DFT results

Within r2SCAN, an In atom (bonded to 6 O; 3.86 Å from the defect) at an O vacancy (charge +2; the missing O was bonded to 1 In and 3 Zn; nearest metals Zn at 1.9 Å, Zn at 2.1 Å, In at 2.6 Å, Zn at 2.9 Å and Ga at 3.3 Å) in a-InGaZnO4 obtained at a quenching rate of 270 K ps⁻¹ (remark: not checked against measurements; a learned potential made the glass; includes a lasting rearrangement of the glass; without the cell's charged background, about 0.2 eV higher per unit of positive charge; with the core hole its sign may differ) is found to have an In 1s binding energy shift in the initial-state approximation, relative to the In mean in the pristine film of -0.92 eV and a defect-induced initial-state shift in the In 1s binding energy of the same atom of -0.26 eV.

An In atom (bonded to 6 O; 2.76 Å from the defect) at an O vacancy holding two H (charge 0; as two H on metals; the missing O was bonded to 3 In; nearest metals In at 1.9 Å, In at 2.1 Å, In at 2.1 Å, In at 3.7 Å and In at 3.7 Å) in amorphous In-Ga oxide (In:Ga = 3:1) was studied in r2SCAN (remark: not checked against measurements; a learned potential made the glass; with the core hole its sign may differ), where its In 1s binding energy shift in the initial-state approximation, relative to the In mean in the pristine film equals 0.09 eV and its defect-induced initial-state shift in the In 1s binding energy of the same atom equals 0.11 eV.

Within r2SCAN, an In atom (bonded to 6 O; 2.58 Å from the defect) at interstitial H (charge -1; as a hydroxyl; nearest metals Zn at 2.4 Å, Zn at 2.5 Å, In at 2.6 Å, In at 2.6 Å and In at 2.8 Å) in In-Zn-O in the amorphous phase (In:Zn at. ratio 1:2) (remark: not checked against measurements; a learned potential made the glass; it may ionize in a larger cell; metals trap two of the electrons, and in HSE06 such forms are almost never as stable as charge +1; includes a lasting rearrangement of the glass; without the cell's charged background, about 0.2 eV higher per unit of positive charge; with the core hole its sign may differ) is found to have an In 1s binding energy shift in the initial-state approximation, relative to the In mean in the pristine film of -0.21 eV and a defect-induced initial-state shift in the In 1s binding energy of the same atom of -0.24 eV.

An In atom (bonded to 5 O; 3.87 Å from the defect) at interstitial H (charge -1; as H on metal; nearest metals Zn at 1.8 Å, In at 1.9 Å, Zn at 3.0 Å, Zn at 3.1 Å and In at 3.2 Å) in amorphous 4:2:3 indium-gallium-zinc oxide was studied in r2SCAN (remark: not checked against measurements; a learned potential made the glass; usually not the lowest form at this charge; without the cell's charged background, about 0.2 eV higher per unit of positive charge; with the core hole its sign may differ), where its In 1s binding energy shift in the initial-state approximation, relative to the In mean in the pristine film equals -0.09 eV and its defect-induced initial-state shift in the In 1s binding energy of the same atom equals -0.08 eV.